Calculated properties

molybdenite (molybdenum disulfide) in #194, F_S, 2H polytype, at the measured lattice, charge +1, atom: Mo with 1 F at 2.21 Å and 5 S at 2.38 to 2.39 Å, 2.2 Å from the defect | r2SCAN ΔSCF (remark: such values missed their lab check, which had only other elements) | Mo 3d core-electron binding energy shift (ΔCEBE) relative to the pristine lattice: 0.70 eV | initial-state term of ΔEB(Mo 3d) (defective minus perfect crystal): 0.75 eV | core-hole screening component of the molybdenum 3d XPS chemical shift vs. the defect-free crystal: -0.05 eV